Computed values

[DFT (PBE)] Sc3AlN4 (space group C2/m), (010) surface, 4.7 Å film: surface formation energy = 2.78 J/m2